First-principles data

compound; space group; system; theory; frequency of the lowest Γ-point optical mode (negative values denote imaginary frequencies) [cm⁻¹]
rhombohedral YInNa2I6; R3, no. 146; on the lattice of Na2InBiI6; hybrid DFT (HSE06); 30.64